Simulation summary

[r2SCAN meta-GGA] Mg3CdTe4 in P-43m, -1% uniaxial strain along [111]: strain energy = 0.555 meV per atom, uniaxial stress (+ tensile, − compressive) = -0.490 GPa
[PET-MAD-S 1.6+D3(BJ) (machine-learned potential)] tetragonal Al2GaP2Sb in #119, uniaxial strain ∥ [001]: -3.6%, transverse dimensions constant: strain energy = 10.37 meV per atom, uniaxial stress (+ tensile, − compressive) = -4.085 GPa